DFT results

At the r2SCAN level, ZnSc<sub>3</sub>O (space group Pm-3m, #221) shows a ρ(300 K) of 24 μΩ cm.
At the r2SCAN level, IrLi<sub>4</sub>Ge (space group Immm, #71) shows a ρ(300 K) of 15 μΩ cm.
At the PBEsol level, Zr2NSe (space group P63/mmc) shows a ρ(300 K) of 21 μΩ cm.
According to PBEsol, InHf<sub>2</sub>C MAX phase has a ρ(300 K) of 12 μΩ cm. As measured, it has a resistivity of 19 μΩ cm (300 K).